{"formula": "ordered AlSe₀.₅S₀.₅", "sg": "P6̄m2", "case": "+1.6% biaxial strain in the (0001) plane, other dimensions held", "xc": "r2SCAN+D4", "theoretical minimum direct band gap [eV]": 2.646}
{"formula": "BaCaZr₂O₆ (barium calcium zirconium oxide)", "sg": "Amm2", "xc": "GGA-PBEsol", "theoretical minimum direct band gap [eV]": 3.534}
{"formula": "CsLiSO4", "sg": "P63", "xc": "HSE06@PBE", "theoretical minimum direct band gap [eV]": 7.175}
{"formula": "ordered GaP₀.₅As₀.₅", "sg": "P3m1", "case": "+4.5% biaxial strain in the (0001) plane, other dimensions held", "xc": "GGA-PBEsol", "theoretical minimum direct band gap [eV]": 0.315, "measured": "GaP0.5As0.5 (alloy, F-43m): smallest direct gap 2.04 eV (polycrystal, 1e+17 carriers per cm³, 300 K, electroreflectance)"}
{"formula": "Pb3HfZrTiO9", "sg": "P3m1", "case": "-1% biaxial strain in the (0001) plane", "xc": "PBE0", "theoretical minimum direct band gap [eV]": 4.968}
{"formula": "Si₃Ge₂Sn", "sg": "Imm2", "case": "+1% biaxial strain in the (001) plane", "xc": "GW (G0W0@PBE)", "theoretical minimum direct band gap [eV]": 0.634}
{"formula": "ordered SnS₁.₅Se₀.₅", "sg": "P3m1", "xc": "PBE+D3(BJ)", "theoretical minimum direct band gap [eV]": 1.053}
{"formula": "YIn2GaO6", "sg": "R3", "case": "+1% uniaxial strain along [1-100]", "xc": "r²SCAN", "theoretical minimum direct band gap [eV]": 2.730}